Calculated properties

compound & symmetry & case & method & remark & result \\
\hline
HfSi$_2$C$_3$ & Pmm2, no. 25 & - & r2SCAN meta-GGA & - & energy of formation -0.16 eV/atom \\
Zr2VGa3 & R-3m & - & r2SCAN meta-GGA & - & lowest optical phonon at the zone centre (negative if imaginary) 99.73 cm⁻¹ \\
SnSb$_2$Te$_4$ & R$\bar{3}$m, no. 166 & +1.2% (0001) biaxial strain & r2SCAN+rVV10 & - & strain normal to the (0001) plane -1.380 % \\
VAl & Cm, no. 8 & - & DFT (PBEsol) & - & density of states within about 0.2 eV of the Fermi level 0.744 states/eV per atom; Drude plasma energy (mean over directions) 2.710 eV; resistivity times mean free path, ρλ (mean over directions) 17.38 10⁻¹⁶ Ω m² \\
B$_3$As$_2$Sb & I$\bar{4}$m2, no. 119 & applied [001]–[110] shear of +2.25% & HSE03 & - & calculated smallest direct gap 1.331 eV \\
AlGa$_2$P$_2$Sb & Cm, no. 8 & biaxially strained by +2% in the (100) plane, cell otherwise fixed & TPSSh & - & calculated band gap 1.38 eV \\
ScIn$_2$AlN$_4$ & C2/m, no. 12 & - & r2SCAN meta-GGA & - & calculated band gap 2.03 eV \\
IrPt & I41/amd & - & MS-B86bl & - & volume 14.4 Å³/atom \\
Cs$_2$Rb$_2$BeAs$_2$ & R$\bar{3}$m, no. 166 & - & BEEF-vdW & - & volume 43.5 Å³/atom \\
ordered NiSn$_{1.25}$Ge$_{0.75}$ & P$\bar{4}$3m, no. 215 & - & DFT-LDA & doubtful & density of states within about 0.4 eV of the Fermi level 0.356 states/eV per atom \\
Ti$_2$NbAl$_5$ & Pmm2, no. 25 & - & r2SCAN+rVV10 & - & energy of formation -0.44 eV/atom \\
MgTiCuZn & F$\bar{4}$3m, no. 216 & - & SevenNet-l3i5 (machine-learned potential) & - & bulk modulus 89 GPa \\